When a Ga atom (bonded to 4 O; 3.19 Å from the defect) at interstitial H (charge -1; as H on metal; nearest metals In at 1.8 Å, In at 2.0 Å, In at 2.1 Å, Ga at 3.2 Å and In at 3.5 Å) in amorphous oxide of In and Ga in the atomic ratio 2:1 is calculated with HSE06 on r2SCAN geometries (remark: such values missed their lab check; a learned potential made the glass; usually not the lowest form at this charge), the ⁷¹Ga C_Q is 7.6 MHz.
When grain-boundary diffusion of Si in the bcc W Σ13 (510)[001] symmetric tilt boundary is calculated with PBEsol (remark: the same calculation in r2SCAN missed its lab check; may depend on the cell's width), the activation energy Q for diffusion parallel to [1-50], incl. any defect formation is 5.19 eV, the change in diffusion activation energy from bulk to boundary (direction of lowest activation energy) is -1.49 eV and the difference between grain-boundary and bulk activation energies plus segregation energy (lowest-barrier direction) is -3.28 eV.